| crystal | case | theory | fraction of the mode's kinetic energy localized on the defect's B atom | mode kinetic energy fraction on N at 1.58 Å from the defect B atom (higher value of 2 such neighbors) | KE(N)/KE(mode) for N at 1.58 Å from defect B (lower ratio of 2 such atoms) | mode kinetic energy fraction on N at 1.57 Å from the defect's B | angle between the c axis and the displacement of the defect B atom [degrees] |
|---|---|---|---|---|---|---|---|
| α-gallium nitride | N-site As paired with Ga-site B, charge +1, Cs symmetry, local vibrational mode: the 5th highest of 7, mainly a stretch of As-B, in a phonon gap | r²SCAN | 0.35 | 0.34 | 0.08 | 0.06 | 56 |